According to PET-OMat-S (machine-learned potential), Mn₈BC₃ (P422, tetragonal) (remark: doubtful: the cell and its end members may not have kept one structure) has an excess enthalpy over a mechanical mixture of I4/mcm Mn₂B and I4/mcm Mn₂C of 12.81 meV per atom. At the HSE03 level, Mn₄BC (I422, tetragonal) (remark: doubtful: the cell and its end members may not have kept one structure) shows an excess enthalpy over a mechanical mixture of I4/mcm Mn₂B and I4/mcm Mn₂C of 411.1 meV per atom. According to DFT (LDA), Mn₈B₃C (P422, tetragonal) (remark: doubtful: it includes the strain energy of another functional's geometry) has an excess enthalpy over a mechanical mixture of I4/mcm Mn₂B and I4/mcm Mn₂C of -49.43 meV per atom.